Calculated properties

* MgCd2S3 [Cmc21]: r2SCAN+rVV10 theoretical minimum direct energy gap 2.38 eV
* MgPd5P [P4/mmm, #123]: r2SCAN meta-GGA current spin polarization (I_maj − I_min)/(I_maj + I_min) 0.00 %, lowest intraband plasma frequency over all polarization directions 3.89 eV, largest principal plasma frequency 4.84 eV, ρλ product 18.4 10⁻¹⁶ Ω m², resistivity–mean free path product along the most favorable axis 13.7 10⁻¹⁶ Ω m², resistivity × electron MFP, worst axis 22.3 10⁻¹⁶ Ω m²